DFT results

Task: estimate the HSE06 on r2SCAN geometries result for an O atom (bonded to 1 In, 1 Ga and 1 Zn at 1.84 to 2.05 Å) in amorphous InGaZnO4 of low density (5.24 g/cm³) (defect-free, quenched sample 3) (remark: such values missed their lab check; a learned potential made the glass; the sign means little, as η is near 1).
Answer: quadrupole coupling C_Q of ¹⁷O -4.94 MHz

Task: estimate the PBEsol result for randomly placed N vacancies in HfN [Fm-3m] (2.9 per 100 lattice sites, or 6% of the N sites).
Answer: root-mean-square displacement of the atoms from their lattice sites 0.02 Å and largest principal strain against the perfect crystal at equal volume (in any cell, uncertain by up to 2 points) 0.2 %

Task: estimate the HSE06 result for self-trapped holes (a peroxide at charge +2) in amorphous In-Zn oxide (In:Zn = 1:3) (on atoms within a few Å of an O site at the top of the valence band, originally bonded to Zn at 1.96 Å, Zn at 2.03 Å, In at 2.17 Å, In at 2.18 Å, Fermi level at the conduction band minimum, against the perfect film) (remark: a learned potential made the glass; not checked against measurements, and a related check on crystals missed; one site in one model).
Answer: formation energy (charge +2) 2.49 eV

Q: What does optB88-vdW//rev-vdW-DF2 give for SiC(CH₃)(NCH₃)₂ adsorbed on the Ru (101̄1) facet (remark: the same calculation in rev-vdW-DF2 missed its lab check)?
A: The formation energy (against CH4(g), NH3(g), SiH4(g) and H2(g)) is 1.57 eV.

Q: What does LDA on rescaled PBEsol geometries give for the (2 2 1̄) free surface of MoSi₂ (C11b structure, unreconstructed, vicinal to (110), lowest-energy edge termination in PBEsol at midway chemical potentials, whose least coordinated atom is Si with 5 neighbours, with 1 more Si atom per period than the crystal and its terraces would have) (remark: not checked against measurements)?
A: The work function is 4.47 eV.

Q: What does RPBE at r2SCAN's lattice give for the H-P pair (Hᵢ–P_Si) in β-N₄Si₃ [#176] (charge -2, C1 symmetry, local vibrational mode: the 2nd highest of 2, a bend or wag of H across its bond to N)?
A: The harmonic wavenumber is 1194 cm-1.

Task: estimate the rev-vdW-DF2 result for CH₂CHCH* → CHCHCH* + H* on the Si-terminated tetragonal WSi₂(112) surface (remark: not checked against measurements).
Answer: reaction energy (each species adsorbed separately) 0.19 eV

Task: estimate the r2SCAN + T-matrix and Boltzmann transport result for substitutional Ir on the Si site in 3C-CSi (defects of charge +1 at 1 × 10²⁰ cm⁻³, no scattering by free electrons or holes) (remark: this method missed its lab check on dopants that give free carriers; the defect's scattering is probably a little low).
Answer: reduction of the lattice thermal conductivity at 300 K 65 % and added thermal resistivity at 300 K 3.7 m K/kW

Task: estimate the DD-RSH-CAM result for substitutional Fe on the Sr site in cubic O₃SrTi.
Answer: distance from the Fe atom to its nearest neighbour, O (charge -2) 2.05 Å and displacement of the Fe atom from the lattice site (charge -2) 1.03 Å

Q: What does HISS give for H_i in a-In-Ga-Zn-O (In:Ga:Zn = 2:1:1) (sample #7 (171 atoms), Fermi level at the CBM, relative to ½H₂) (remark: a learned potential made the glass; not checked against measurements)?
A: The formation energy at the most stable site (charge +1) is -0.80 eV and the formation energy at the most stable site (charge -1, counting only the hydride at -1) is 0.41 eV.

Q: What does ωB97M-V//ωB97X-D3(BJ) give for the HOCH⁺ + H dissociation pathway of isolated CH₂OH⁺ (parent molecule: hydroxymethyl radical) (remark: not checked against measurements)?
A: The dissociation energy at 0 K is 4.83 eV.

Q: What does scalar-relativistic r2SCAN give for an isolated pair of neutral Ca and Cr atoms (lowest electronic state found, spin-unrestricted)?
A: The expectation value of S² (1.8 Å apart) is 6.24, the expectation value of S² (2 Å apart) is 6.53, the expectation value of S² (2.2 Å apart) is 12.05, the expectation value of S² (2.4 Å apart) is 12.04 and the expectation value of S² (2.6 Å apart) is 12.03.

Q: What does ωB97M-V//r2SCAN+rVV10 give for Br₂ on fluorinated m-HfO₂(1̄11), surface F density 18.3 × 10¹⁴ cm⁻² (coverage 0.76 × 10¹⁴ cm⁻², molecular state) (remark: not checked against measurements; the surface is metastable, as it has a lower form)?
A: The adsorption energy (negative if bound) is -0.44 eV.

Q: What does scalar-relativistic CCSD(T) give for a free pair of neutral bromine and rhenium atoms (lowest-energy electronic solution found, vs. two non-interacting atoms) (remark: not checked against measurements; lacks spin-orbit coupling, which matters here; less sure, as one determinant describes the pair poorly)?
A: The interaction energy (2.2 Å apart) is -2.061 eV.

Task: estimate the HSE06-D3(BJ)//r2SCAN+rVV10 result for the reaction [C5H13O2Si]* + Ru(tmm)(CO)3 → [C5H13O2Si]Ru(tmm)(CO)2* + CO (Ru(tmm)(CO)3 = tricarbonyl(trimethylenemethane)ruthenium) at a full inhibitor layer of trimethoxy(propyl)silane (bound by Si(nPr)(OMe)3 + H* → SiC5H13O2* + CH4O; 2.0 per nm²) on a-TiO₂ with an OH site density of 4.1 sites/nm² (1.46 nm² supercell) (remark: not checked against measurements; an unconfirmed saddle; one patch of a glass that a learned potential made).
Answer: transition-state energy (relative to the separated reactants) 1.07 eV and activation barrier (from the adsorbed state) 1.77 eV

Q: What does DD-r2SCAN give for the N-Sb pair (Nᵢ–Sb_Si) in Si (spin-polarized, total moment 1 μB at charge state +1 and 0 μB at charge state 0)?
A: The transition level above valence band (+1/0) is 0.38 eV and the transition level below conduction band (+1/0) is 0.77 eV.

Task: estimate the scalar-relativistic Hartree-Fock result for a free pair of neutral bromine and strontium atoms (lowest-energy electronic solution found, vs. two non-interacting atoms) (remark: not checked against measurements).
Answer: interaction energy (1.3 Å apart) 62.84 eV, interaction energy (1.4 Å apart) 44.72 eV, interaction energy (1.5 Å apart) 31.94 eV, interaction energy (1.6 Å apart) 22.11 eV, interaction energy (1.8 Å apart) 9.613 eV and interaction energy (2 Å apart) 2.853 eV

Q: What does r2SCAN give for an O atom (bonded to 3 In and 1 Zn at 2.06 to 2.17 Å) in amorphous In-Zn mixed oxide with a molar In-to-Zn ratio of 2:1 (quenched sample no. 1, free of defects) (remark: such values missed their lab check; a learned potential made the glass)?
A: The quadrupole coupling C_Q of ¹⁷O is 0.92 MHz and the field-gradient asymmetry η is 0.60.

Q: What does r2SCAN-D4//ωB97X-D3(BJ) give for the gas-phase dissociative electron attachment e⁻ + GaMe2Cl → GaMe2 + Cl⁻ (remark: not checked against measurements)?
A: The thermochemical threshold energy at 0 K is 1.12 eV.

Task: estimate the HSE06 on r2SCAN+rVV10 geometries result for perovskite CaTiO₃:Hf (2 Hf_Ti per 8 f.u.) (space group P21, single quasi-random configuration, relaxed stress-free cell) (remark: not checked against measurements).
Answer: calculated band gap 4.10 eV

Task: estimate the r2SCAN+rVV10 result for the reaction hexyne → C6H9* + H* (by C-H scission, with the H going to the surface's N; hexyne = 3-hexyne) on bare TiN(100) (1.16 nm² cell).
Answer: Bader charge of the reacting Ti atom at the transition state 1.86 e, Bader charge of the reacting N atom at the transition state -1.73 e, Bader charge of the reacting C atom at the transition state -0.16 e and Bader charge of the reacting H atom at the transition state 0.32 e

Q: What does r2SCAN+rVV10 give for a shorted capacitor of wurtzite Al0.67Sc0.33N (0001) between Al(111) electrodes (8 cation planes thick, ordered alloy with zigzag chains of the rarer cation, fcc Al strained to fit the film, abrupt single-domain model, with 1 N added for each outermost cation at its top interface, polarized toward the top interface, planes counted from the interface that the polarization points away from) (remark: not checked against measurements; an electrode reconstructed)?
A: The mean cation Bader charge in cation plane 1 is 2.22 e, the mean cation Bader charge in cation plane 2 is 2.23 e, the mean cation Bader charge in cation plane 3 is 2.22 e, the mean cation Bader charge in cation plane 4 is 2.23 e, the mean cation Bader charge in cation plane 5 is 2.23 e and the mean cation Bader charge in cation plane 6 is 2.23 e.

Q: What does PBEsol on rescaled r2SCAN geometries give for an excess fluorine atom in a-Ti₃₅Si₂₂N₄₃ (averaged over structural models, ZPE neglected) (remark: not checked against measurements; for H in metallic glasses such barriers are mostly above the measured ones; a learned potential made the glass)?
A: The activation energy of permeation (per atom, from F2 gas) is -1.67 eV.

Task: estimate the ωB97X-D3(BJ) result for gaseous TiCp(OH)3⁻ (doublet, anion of: (cyclopentadienyl)trihydroxotitanium).
Answer: Hirshfeld charge on the Ti atom 0.35 e, Hirshfeld charge on the cyclopentadienyl ligand -0.34 e, least positive Hirshfeld charge on one hydroxo ligand -0.36 e, most positive Hirshfeld charge on one hydroxo ligand -0.30 e, Hirshfeld spin population on the Ti atom 0.88 and Hirshfeld spin population on the cyclopentadienyl ligand 0.05

Task: estimate the optB88-vdW//rev-vdW-DF2 result for the bond-breaking step that turns adsorbed AlCl₃ into adsorbed AlCl₂ plus chlorine adatom on Al/Co-terminated CoAl(110) (remark: the same calculation in rev-vdW-DF2 missed its lab check; it probably has a faster way to split; DFT didn't follow the whole path).
Answer: activation barrier from the adsorbed reactant 0.43 eV and energy of the transition state relative to the gas-phase reactant -1.53 eV

Q: What does harmonic transition-state theory on optB88-vdW//rev-vdW-DF2 give for bond cleavage in Ta(NH)Cl₃* yielding TaNCl₃* + H* on ε-TaN(101̄1) terminated by N atoms (remark: the same calculation in rev-vdW-DF2 missed its lab check on barriers)?
A: The log10 of the forward rate constant in s⁻¹ (200 °C) is 6.6, the log10 of the forward rate constant in s⁻¹ (300 °C) is 7.8, the log10 of the forward rate constant in s⁻¹ (400 °C) is 8.7 and the log10 of the backward rate constant in s⁻¹ (300 °C, per site at unit coverages) is -2.2.

Q: What does binary-encounter-Bethe (BEB) theory on Hartree-Fock orbitals with an ωB97M-V threshold give for gaseous MoCl3(PMe3) (name: trichloro(trimethylphosphine)molybdenum) (remark: not checked against measurements; Hartree-Fock's electronic state may differ from DFT's; a ground state's spin is unsure)?
A: The total electron-impact ionization cross section at 8 eV is 0.0900 Å², the total electron-impact ionization cross section at 10 eV is 0.324 Å², the total electron-impact ionization cross section at 12 eV is 0.800 Å², the total electron-impact ionization cross section at 15 eV is 3.49 Å², the total electron-impact ionization cross section at 20 eV is 9.33 Å² and the total electron-impact ionization cross section at 30 eV is 17.5 Å².

Task: estimate the HISS result for a regular Al-O bond near the interface of Al2O3 on Al0.25Ga0.75N(0001) (1.6 Å into the amorphous Al2O3 from interface 1, the Ga face, (0001), of Al0.25Ga0.75N against Al2O3, total charge 0, reaction: among the atoms of Al-O + H2O, a step that breaks Ga-O, O-Al, O-Al, Al-O and O-H and forms Ga-O, Al-O, O-H, O-Al, Al-O, Al-O and Al-O) (remark: one path at one site in one model; not checked against measurements).
Answer: energy of the initial state relative to the neutral site alone and H2O in the gas 1.42 eV and energy of the final state relative to the neutral site alone and H2O in the gas 0.82 eV

Task: estimate the PW6B95-D3(BJ)//ωB97X-D3(BJ) result for the reactant complex of the gas-phase reaction SiCl3(CH2CH2CH3) + Si(OCH3)(OSiH3)3 → Si(OSiH3)3(OSiCl2(CH2CH2CH3)) + CH3Cl (singlet; second reactant: a molecular model of a methoxy group; surface modeled: silica) (remark: not checked against measurements).
Answer: enthalpy at 298 K relative to the separated reactants -31.4 kJ/mol

Task: estimate the r2SCAN on r2SCAN+rVV10 geometries result for intact adsorbed SiH3(NMe2) on pristine NiAl(110) (θ = 1.08 nm⁻²).
Answer: work function with the adsorbate 3.73 eV

Task: estimate the r2SCAN+rVV10 result for Sc-doped wurtzite GaN with Sc on 58.3% of cation sites (zero stress, one Sc₂₈Ga₂₀N₄₈ SQS supercell, best unconstrained minimum-energy path found for switching 48 f.u.) (remark: not checked against measurements).
Answer: switching barrier 24.0 meV per formula unit

Task: estimate the r2SCAN result for an interstitial F atom in tetragonal NTi₂ [#136] (ground-state configuration, F adjacent to 6 Ti and 2 N, for HF reacting to give dissolved F and free H₂) (remark: not checked against measurements).
Answer: solution energy (without zero-point energy) -0.04 eV and solution energy (with zero-point energy) -0.10 eV